At the rev-vdW-DF2//r2SCAN+rVV10 level, the reaction Ga (second layer) + Si (top layer) → Ga (top layer) + Si (second layer) (direct exchange between the top two layers; the two bonded atoms swap places directly, with no adatom or vacancy to help) on clean Si(001)-(2×1) under −3.0% biaxial strain (2.22 nm² surface cell) (remark: not checked against measurements; the reference surface relaxed to a lower form) shows a best-site reaction energy to the product, among the sites sampled of -0.56 eV.